First-principles data

1. AgZnCrF₆ (P-31c): r2SCAN+U m_e* in the ab plane 0.65 mₑ, electron m* (∥ c) 0.66 mₑ